DFT results

- Sc4Si3Ge (Cm): PET-OMAD-S (machine-learned potential) volume per atom 17.8 Å3/atom
- tetragonal B2 Mo1 W2 (P4/mbm): HSE06 calculated bandgap energy 0.00 eV
- trigonal Al2 B1 Ga1 P4 (P3m1): PET-OMAD-S (machine-learned potential) ΔE$_{f}$ -0.30 eV per atom
- trigonal Ge1 O6 Si1 Sn1 (P312), biaxial ε$_{∥}$ = -3%, (0001) plane: PBEsol static dielectric constant κ 11.7
- Rb2GeCl2Br4 (C2/m): HSE06 calculated bandgap energy 2.04 eV
- triclinic Br2 Cl4 Ti1 Y1 (P1): r2SCAN+D3(BJ) ΔE$_{f}$ -2.20 eV per atom
- K2TiH6 (P-62m): r²SCAN density ρ 2.141 g/cm³, mean distance to the closest neighbouring atom 2.037 Å, lattice parameter along the a axis 6.185 Å, cell length c 3.093 Å, avg. NN distance at the Ti site (9 neighbors) 1.895 Å
- tetragonal Lu1 Se8 V2 Y1 (I-4): r2SCAN-L (remark: doubtful: the gap is so narrow that the bands may be inverted) direction-averaged hole mass m$_{h}$ (harmonic mean) 1.101 m_e